r2SCAN+rVV10 gives a Hf atom (bonded to 4 I, and to 2 Ru and 2 Al of the surface) of intact adsorbed HfI4 on bare RuAl(110) (coverage 1.00 per nm²) (remark: partly dissociated, with a bond stretched by over 18%) a shortest bond length Hf-I of 2.96 Å, a longest bond length Hf-I of 3.28 Å, a bond length Hf-Ru (to the surface) of 2.52 Å, a bond length Hf-Al (to the surface) of 2.97 Å and a height above the adsorbate-free surface's top heavy atom of 2.1 Å.